Simulation summary

| Formula | Space group | Case | Method | Remark | Specific surface energy [J m⁻²] |
|---|---|---|---|---|---|
| ReSi | P2₁3 | (211) face | r²SCAN | - | 2.66 |
| Tl6Te3S | C2/m | (100) surface | r²SCAN+rVV10 | - | 0.27 |
| Cu6Sn5 | C2/c | (111) surface | r²SCAN | - | 0.88 |
| Nb3Mo3AlSn | Pmm2 | (100) surface | r²SCAN+rVV10 | - | 2.66 |
| Ca₃IrO₆ | R-3 | (11-23) face | r²SCAN | may be polar | 1.20 |
| Cu₂HfGa | P6₃/mmc | (0001) face | r²SCAN | - | 2.04 |
| double perovskite LiBa₂ReO₆ | - | (110) face | r²SCAN+rVV10 | - | 0.90 |
| ErFe₄B | P6/mmm | (21-30) face | r²SCAN | - | 2.36 |
| In₄Bi₃As | P-43m | (110) face | r²SCAN+rVV10 | - | 0.45 |
| AgPtAsS₂ | Cmc2₁ | (010) face | r²SCAN+rVV10 | - | 0.75 |
| chalcopyrite LiInSe₂ | - | (211) face | r²SCAN | - | 0.58 |
| Nd₂Ho₂Ir₃ | R-3m | (0001) face | r²SCAN | - | 0.62 |
| Zr₄Ga₅ | I4/mmm | (411) face | r²SCAN | - | 1.70 |
| Pd₇Te | Fm-3m | (110) face | r²SCAN+rVV10 | - | 1.71 |
| Hf3Sn | Cmcm | (001) surface | r²SCAN | - | 1.57 |
| SrAl₂SiO₃N₂ | P2₁2₁2₁ | (012) face | r²SCAN | - | 1.73 |